DFT results

Compound & System & Method & Remark & Formation energy at the most stable site (charge -1, as a hydroxyl beside two trapped electrons) [eV] \\
\hline
hydrogen interstitial in a-InGaZnO$_{4}$ & Δμ = 0 relative to ½H$_{2}$, E$_{F}$ = CBM, sample 5 with 168 atoms & DD-PBE0 & a learned potential made the glass; not checked against measurements; includes a lasting rearrangement of the glass & -0.90 \\